DFT results

Formula & Space group & Functional & Real dielectric function ε$_{1}$(633 nm) & Imaginary part of the dielectric function at 633 nm \\
\hline
rhombohedral Ba$_{2}$Pt$_{5}$Au$_{12}$ & R$\bar{3}$m, #166 & DFT (r2SCAN) & -2.0 & 18 \\
tetragonal WPt$_{9}$Ga$_{2}$ & P4/mmm, #123 & DFT (r2SCAN) & 13 & 38 \\
hexagonal TaFeB$_{4}$ & P6/mmm, #191 & DFT (r2SCAN) & 6.1 & 23 \\
MgNiRh2B & P4/mmm & DFT (r2SCAN) & -1.3 & 26 \\
ScRhGa4 & Cmcm & DFT (r2SCAN) & -2.1 & 27 \\
cubic LaRh$_{4}$Bi & F$\bar{4}$3m, #216 & DFT (r2SCAN) & -12 & 27 \\
RhBi4 & P4/nbm & r²SCAN+rVV10 & 2.3 & 26 \\
W6AlSi & Pm-3 & DFT (r2SCAN) & 12 & 28 \\
Zr7Ir2Te2 & Imm2 & DFT (r2SCAN) & 3.3 & 19 \\
Nb6GaC4 & Cmcm & DFT (r2SCAN) & 4.1 & 21 \\
monoclinic PtGe & C2/m, #12 & DFT (r2SCAN) & 3.9 & 19 \\
TaMn4Al & F-43m & DFT (r2SCAN) & -3.1 & 32 \\
tetragonal Y$_{4}$Ru$_{3}$Zn & P4/mmm, #123 & DFT (r2SCAN) & -2.3 & 17 \\
tetragonal Ga$_{8}$Al & I4/mmm, #139 & DFT (r2SCAN) & -51 & 20 \\
B19 MoPt & - & DFT (r2SCAN) & 8.4 & 30 \\
trigonal YAl$_{2}$Si$_{2}$ & P$\bar{3}$m1, #164 & DFT (r2SCAN) & 7.2 & 15 \\